SevenNet-0 (machine-learned potential) predicts that a (100) slab of tetragonal europium hydride bromide (No. 129) (4.1 Å thick film) has an E_surf of 0.22 J/m².